Within PET-OMat-S (machine-learned potential), SnWO5 (space group Pmm2) (remark: doubtful: it relaxed to a cell whose proportions differ from the given one's by over 8%) is found to have a frequency of the lowest Γ-point optical mode (negative values denote imaginary frequencies) of -136.5 cm-1.
Within MACE-MPA-0 (machine-learned potential), HfWN2 (space group P-6m2) is found to have a frequency of the lowest Γ-point optical mode (negative values denote imaginary frequencies) of -60.28 cm-1.
Within PBE+D3(BJ), hcp Ag (space group P63/mmc) (+1.5% biaxial strain in the (0001) plane) is found to have a frequency of the lowest Γ-point optical mode (negative values denote imaginary frequencies) of 77.62 cm-1.
Within PET-MAD-S 1.6+D3(BJ) (machine-learned potential), AgCuBr2 (space group P-4m2) is found to have a frequency of the lowest Γ-point optical mode (negative values denote imaginary frequencies) of -55.51 cm-1.